Computed values

RPBE//r²SCAN+rVV10 run on fluorinated α-Al2O3(0001), with 15.3 F per nm², reaction Al* + F* + H(Me2amd)(g) → Al(Me2amd)* + HF(g) (Me2amd = N,N'-dimethylacetamidinate) at a top Al atom (originally bonded to 3 O and 3 F), 1.37 nm² cell (remark: not checked against measurements) finished: energy of reaction for ligand uptake = 1.76 eV